Computed values

Within r2SCAN meta-GGA, a Ga atom (bonded to 4 O at 1.85 to 1.89 Å) in amorphous InGaZnO4 (cooled at 270 K/ps) (defect-free, quenched sample 6) (remark: such values missed their lab check; a learned potential made the glass) is found to have a ⁷¹Ga QCC (C_Q) of 21.4 MHz and an EFG asymmetry parameter η of 0.46.